SiH$_2$Cl* on Mo(321); rev-vdW-DF2 (remark: some starts fell apart, so it may be short-lived); shortest bond from adsorbate Si to surface Mo: 2.50 Å; shortest bond from adsorbate H to surface Mo: 1.88 Å; Si-H bond length within the adsorbate: 1.68 Å; Si-Cl bond length within the adsorbate: 2.13 Å